Computed values

We ran PW91 on MnNiO2 [Fd-3m] (remark: not the ground state) and found that its max. atomic spin moment ms is 4.225 μB.

We ran DFT (LDA) on CuAlCr2S6 [R3] and found that its max. atomic spin moment ms is 2.597 μB.

When cobaltous chloride [#164] is calculated with DFT (LDA), the max. atomic spin moment ms is 2.398 μB. Measurements on CoCl2 (rhombohedral, R-3m) find an ordered moment of 3.1 μB (for Co, neutron diffraction).

We ran PBE+U on Mn2Ti2BaO9 [#59] and found that its max. atomic spin moment ms is 3.120 μB.

We ran PBE+U on VAuRb2F8 [#71] and found that its max. atomic spin moment ms is 1.870 μB.

We ran DFT (r2SCAN) on VCoSr3O7 [#41] and found that its max. atomic spin moment ms is 2.790 μB.

We ran PBE+D3(BJ) on ReTiSe4 [#187] (1 GPa) (remark: doubtful) and found that its max. atomic spin moment ms is 0.018 μB.

When Fe3InO6 [#146] (biaxially strained by -1.5% in the (0001) plane) is calculated with DFT (LDA), the max. atomic spin moment ms is 3.719 μB.

When ilmenite-type manganese metastannate (biaxially strained by -1.5% in the (0001) plane) is calculated with DFT (PBE), the max. atomic spin moment ms is 4.425 μB, the total energy per atom referenced to zero strain is 5.398 meV per atom and the half-trace of the in-plane stress tensor (compression negative) is -4.362 GPa.

When AgRuGd2O6 [#14] is calculated with PBE+U, the max. atomic spin moment ms is 6.840 μB.

We ran revPBE on LiAsCr4O8 [I-4m2] (+1% biaxial strain in the (001) plane) and found that its max. atomic spin moment ms is 2.724 μB.

We ran hybrid DFT (HSE06) on Ni2CdO4 [#227] (moments aligned ferromagnetically) and found that its max. atomic spin moment ms is 1.150 μB.

We ran DFT (PBEsol) on manganous fluoride [#136] (at the lattice parameters of CuF2) and found that its max. atomic spin moment ms is 4.451 μB. Experiment gives unstrained MnF2 (rutile, P42/mnm) an ordered moment of 5 μB (for Mn).

When V3Ti2NaO8 [#8] is calculated with DFT (r2SCAN), the max. atomic spin moment ms is 2.340 μB.

When LiSbCr4O8 [#44] is calculated with PW91, the max. atomic spin moment ms is 2.686 μB.

When Nb2Cr2Mg2O9 [#5] is calculated with PBE+U, the max. atomic spin moment ms is 3.680 μB.